r²SCAN+rVV10 run on Co2 Nb4 Pd1 S12 (40-3) (C2/m, No. 12), NM calculation finished: WF = 5.99 eV
r2SCAN run on Ag1 Hg2 In1 S4 (I-42m, No. 121) finished: high-frequency dielectric constant ε_∞ (r2SCAN) = 9.04
r2SCAN run on Pt3Ge (C2/m) finished: volume = 15.4 Å3/atom
r²SCAN+rVV10 run on 3R-moly disulfide finished: exfoliation energy = 23.1 meV/Å², exfoliation energy E_exf (dispersion term omitted) = 3.32 meV/Å²